Simulation summary

a single Sb adatom on Cu(110) | r²SCAN+rVV10 | energy change upon incorporation by exchange with a surface atom 0.500 eV